With PBE, we obtain for Cd₂HgZnS₄ [P3m1] (-0.8% biaxial strain in the (0001) plane) a mean electron effective mass of 0.10 electron masses.